First-principles data

compound; symmetry; theory; remark; result; measured
TlCoF6; Fm-3m; r²SCAN+U; -; "site magnetic moment (max.) 3.12 Bohr magnetons; saturation magnetic polarisation Js 0.00 T; FM stabilisation energy against the most favourable competing order -34 meV per magnetic atom"; -
Na2CaFe2O5; P-1; r²SCAN+U; -; "site magnetic moment (max.) 3.99 Bohr magnetons; saturation magnetic polarisation Js 0.00 T; FM stabilisation energy against the most favourable competing order -20 meV per magnetic atom"; -
K2NiPdF6; Fm-3m; DFT (PBE); -; "site magnetic moment (max.) 1.39 Bohr magnetons; saturation magnetic polarisation Js 0.00 T"; -
monoclinic iron(III) antimonate; #13; DFT (r2SCAN); -; "site magnetic moment (max.) 3.92 Bohr magnetons; saturation magnetic polarisation Js 0.00 T; FM stabilisation energy against the most favourable competing order -37.1 meV per magnetic atom"; -
CoF3; C2221; r²SCAN+U; -; "site magnetic moment (max.) 3.11 Bohr magnetons; saturation magnetic polarisation Js 0.00 T; FM stabilisation energy against the most favourable competing order -110 meV per magnetic atom"; CoF3 (R-3c): ordered moment = 4.4 μB (for Co, 4.2 K)
orthorhombic RbKMnAl₄O₉; #63; r²SCAN+U; -; "site magnetic moment (max.) 2.62 Bohr magnetons; saturation magnetic polarisation Js 0.00 T; FM stabilisation energy against the most favourable competing order -2 meV per magnetic atom"; -
orthorhombic Cs₂NiO₃; #63; r²SCAN+rVV10; -; "site magnetic moment (max.) 1.78 Bohr magnetons; saturation magnetic polarisation Js 0.00 T; FM stabilisation energy against the most favourable competing order -291 meV per magnetic atom"; -
tetragonal KBaOsO₄; #107; DFT (r2SCAN); -; "site magnetic moment (max.) 1.10 Bohr magnetons; saturation magnetic polarisation Js 0.00 T; FM stabilisation energy against the most favourable competing order -181 meV per magnetic atom"; -
triclinic Mn₂FeCl₇; #2; r²SCAN+rVV10; the magnetic order is undecided; "site magnetic moment (max.) 4.27 Bohr magnetons; saturation magnetic polarisation Js 0.00 T; FM stabilisation energy against the most favourable competing order -151 meV per magnetic atom"; -
monoclinic BaCrTiF₇; #9; DFT (r2SCAN); -; "site magnetic moment (max.) 3.03 Bohr magnetons; saturation magnetic polarisation Js 0.00 T; FM stabilisation energy against the most favourable competing order 0.0 meV per magnetic atom"; -
ZrFe4Pt; F-43m; DFT (r2SCAN); -; "site magnetic moment (max.) 2.68 Bohr magnetons; saturation magnetic polarisation Js 1.38 T; absolute spin polarisation at the Fermi level 63 %; FM stabilisation energy against the most favourable competing order 110.1 meV per magnetic atom"; -
rhombohedral V₂B₂N; #166; DFT (PBE); -; "site magnetic moment (max.) 0.90 Bohr magnetons; saturation magnetic polarisation Js 0.00 T; absolute spin polarisation at the Fermi level 0.0 %; FM stabilisation energy against the most favourable competing order -21 meV per magnetic atom"; -
rhombohedral NaMnO₃; #148; r²SCAN+U; -; "site magnetic moment (max.) 2.35 Bohr magnetons; saturation magnetic polarisation Js 0.42 T; absolute spin polarisation at the Fermi level 100 %; FM stabilisation energy against the most favourable competing order 6 meV per magnetic atom"; -
trigonal Ag₃CuF₆; #164; DFT (r2SCAN); -; "site magnetic moment (max.) 1.05 Bohr magnetons; saturation magnetic polarisation Js 0.00 T; FM stabilisation energy against the most favourable competing order -29 meV per magnetic atom"; -
cubic Mn₄Co₇Si₆; #229; DFT (r2SCAN); the magnetic order is undecided; "site magnetic moment (max.) 3.50 Bohr magnetons; saturation magnetic polarisation Js 1.04 T; absolute spin polarisation at the Fermi level 29 %; FM stabilisation energy against the most favourable competing order 59 meV per magnetic atom"; -
Ca3Fe2O5Br2; Imm2; r²SCAN+rVV10; -; "site magnetic moment (max.) 3.59 Bohr magnetons; saturation magnetic polarisation Js 0.00 T; FM stabilisation energy against the most favourable competing order -356 meV per magnetic atom"; -